DFT (r2SCAN) run on H interstitial in amorphous InGaZnO₄, charge state -1, H forms a hydroxyl on an O with two Ga neighbours (1.89, 1.92 Å), nearest other O 1.57 Å from H (remark: a learned potential made the glass; this method's wavenumbers just missed their lab check) finished: ω(O-H), harmonic stretch = 2931 cm^-1, interatomic distance of the O–H bond = 1.003 Å, q_Bader(H) = 0.62 e